Computed values

| crystal | case | functional | ∠(Cl–W–N)_max [degrees] |
|---|---|---|---|
| gaseous WCl5(NCO)⁻ | doublet, anion of: pentachloro(isocyanato)tungsten | ωB97X-D3(BJ) | 180 |